DFT results

a test of r2SCAN+U's magnetic order (no splitting calculated) gives MnCo3F12 in P-1, #2 a mean altermagnetic splitting in HSE06 of 0.000 eV.

a test of r2SCAN+U's magnetic order (no splitting calculated) predicts that FeMnO3 in Ibca, #73 has a mean altermagnetic splitting in HSE06 of 0.000 eV.

a test of r2SCAN+U's magnetic order (no splitting calculated) predicts that MnZnSi2O6 in C2/c, #15 has a mean altermagnetic splitting in HSE06 of 0.000 eV.

a study of an altermagnet's splitting in HSE06 (with r2SCAN's k-mesh correction) gives LiCuMnF6 in P42nm (remark: from a coarse k-mesh) a mean altermagnetic splitting in HSE06 of 0.032 eV.

a test of r2SCAN+U's magnetic order (no splitting calculated) gives FeSnO4H in Pmc2_1, #26 a mean altermagnetic splitting in HSE06 of 0.000 eV.

a test of r2SCAN's magnetic order (no splitting calculated) gives RbCuMnSe2 in I-4m2 a mean altermagnetic splitting in HSE06 of 0.000 eV.

a study of an altermagnet's splitting in HSE06 (with r2SCAN+U's k-mesh correction) gives FeMnLiCl6 in C2, #5 a mean altermagnetic splitting in HSE06 of 0.042 eV.

a study of an altermagnet's splitting in HSE06 (with r2SCAN's k-mesh correction) predicts that Li3OsO4 in Fdd2 has a mean altermagnetic splitting in HSE06 of 0.113 eV.

a test of r2SCAN+U's magnetic order (no splitting calculated) gives Mn3CeBa4O12 in R-3m, #166 a mean altermagnetic splitting in HSE06 of 0.000 eV.

a test of r2SCAN+U's magnetic order (no splitting calculated) predicts that SrLa2Fe2O7 in I4mm has a mean altermagnetic splitting in HSE06 of 0.000 eV.

a test of r2SCAN+U's magnetic order (no splitting calculated) predicts that MoPrBa2O6 in C2/m, #12 has a mean altermagnetic splitting in HSE06 of 0.000 eV.

a test of r2SCAN's magnetic order (no splitting calculated) predicts that Fe3MnY4O12 in P-1, #2 has a mean altermagnetic splitting in HSE06 of 0.000 eV.

a study of an altermagnet's splitting in HSE06 (with r2SCAN's k-mesh correction) gives Mn2CuBaKS4 in Cmme, #67 a mean altermagnetic splitting in HSE06 of 0.037 eV.

a study of an altermagnet's splitting in HSE06 (with r2SCAN+U+rVV10's k-mesh correction) predicts that VCrI2Br2 in C2/c, #15 has a mean altermagnetic splitting in HSE06 of 0.039 eV.

a study of an altermagnet's splitting in HSE06 (with r2SCAN+U's k-mesh correction) gives ErCrO3 in Pnma (remark: from a coarse k-mesh) a mean altermagnetic splitting in HSE06 of 0.022 eV.

a study of an altermagnet's splitting in HSE06 (with r2SCAN+U+rVV10's k-mesh correction) predicts that VF4 in Fdd2, #43 (remark: from a coarse k-mesh) has a mean altermagnetic splitting in HSE06 of 0.014 eV.